Simulation summary

crystal  case  theory  remark  result
F-covered Ru(10-10) at a coverage of 4.4 F atoms/nm², starting from the clean surface  reaction 1/2 F2(g) → F(surface), A = 0.92 nm² per surface cell  r2SCAN+rVV10  this method missed its lab check; its electronic state is in doubt; r2SCAN+rVV10's magnetism here may be an artefact  mean reaction energy between zero coverage and this coverage -3.57 eV; mean reaction energy between 2.2 nm⁻² and this coverage -3.56 eV
β-Si₃N₄(0001) with 6.0 NH₂/nm² and 6.0 NH/nm²  band of the antisymmetric N-H stretch of weakly hydrogen-bonded NH2 bonded to Si (2 modes per cell) at the reacting site after the step N-H* + SiPh(OMe)3 → N-SiPh(OMe)2* + MeOH, A_cell = 1.5 nm²  r2SCAN+rVV10  such values missed their lab check in r2SCAN+rVV10; the product may have lower forms; rough for a hydrogen-bonded group  anharmonic frequency (Morse estimate) 3428 1/cm
intermediate of the gas-phase ligand exchange VOCl3 + Al(N(CH3)2)3 → VO(N(CH3)2)Cl2 + Al(N(CH3)2)2Cl  2S+1 = 1, both reactant-side and product-side bonds present  ωB97X-D3(BJ)  -  Al–Cl separation for the bond created by the reaction 2.23 Å; Al-Cl Mayer bond order (bond formed by the reaction) 0.70
amorphous SiO₂ surface carrying 4.1 × 10¹⁴ OH/cm²  band of the rock of CH3 bonded to N (the 2nd highest in wavenumber of 3 such; one mode per cell) at the reacting site before the step O-H* + (O)2Hf(C5H5)(NMe2)* → (O)3Hf(C5H5)* + HNMe2 (earlier: HfCp(NMe2)3 binds at O-H and loses NMe2 as HNMe2, then the grafted group loses NMe2 as HNMe2 to another O-H), A_cell = 1.5 nm²  DFT-PBEsol  not checked against measurements; one small patch, and a learned potential made the glass; rough, from few k-points  infrared intensity per cell, sum of the two in-plane polarizations 0.2 km/mol